{"formula": "Ti₂VO₅ (titanium vanadium oxide)", "sg": "C2/c, No. 15", "case": "(001) facet", "xc": "r2SCAN+U+rVV10", "surface energy [J/m²]": 1.72}
{"formula": "MoSi2-type HfPd₂", "xc": "r2SCAN", "density [g/cm³]": 12.91, "energy above competing phases [meV/atom]": 8, "cohesive energy [eV/atom]": 5.70, "states at Fermi level [per eV per atom]": 0.58}